GFN1-xTB (tight binding) run on ordered MoS0.5Se1.5, 2D sheet, uniaxial ε = +4% along the shortest lattice translation (remark: without LO-TO splitting) finished: highest-frequency Γ mode without LO–TO splitting = 349 cm⁻¹
DFT (PBE) run on NiAuSn8 (space group C222), +4.5% uniaxial strain along [001], other dimensions held finished: avg. NN distance rNN = 2.788 Å, min. Au–1NN distance = 2.974 Å, maximum distance from Au to its first-shell neighbors = 2.980 Å
DFT (PBE) run on LuSi2TaO8 (space group I-4, #82) finished: a = 4.743 Å, length of lattice vector c = 10.60 Å, theoretical density = 7.519 g/cm^3, avg. NN distance rNN = 1.745 Å
DFT (PBEsol) run on B3Al3N5P (space group P3m1) finished: electronic density of states near the Fermi level (within about 0.4 eV) = 0.065 states/eV per atom